DFT results

* (001)Si/SiO2 structure, Si atom (bonded to 2 O at 1.65 to 1.66 Å and 2 Si at 2.34 to 2.35 Å; 0.6 Å into the Si from the interface) in a stack: r2SCAN ΔSCF on HSE06 geometries (remark: atoms' shifts narrowly missed their lab check; one small model of the interface; the frozen core made Si's shifts 12% too large in test molecules) core-level Si 2p binding-energy shift (relative to the mean line inside the Si) 1.96 eV